r²SCAN+rVV10 predicts that BrCl (Cmcm) has a volume of 28 Å³ per atom.
an optimally tuned hybrid (PBE-based) predicts that CuAlCl4 (P-42c) has a tuned share of exact exchange at short range of 33.7 % and a spread of the Wannier function that it's tuned on of 1.56 Å².
r2SCAN meta-GGA gives Eu₂BeGe₃ (P6/mmm) a net moment of 0.0 μB per atom.
r²SCAN+U predicts that KCoF₄ (Pnma) has a density of 3.29 g/cm³ and an energy above competing phases of 8 meV/atom.
DFT (PBE) predicts that KNa₂Cu₃As₂ (R3̄m) has a net moment of 0.0 μB per atom.
HSE06 hybrid DFT gives CuSnF8 (C2/m) a computed least direct gap of 1.76 eV.
DFT (PBE) gives BaCu2As2 (I4/mmm) an energy of formation of -0.5 eV per atom.
DFT (PBE) predicts that FeSi-type AuBe has a shear modulus of 45 GPa and a Young's modulus of 122 GPa.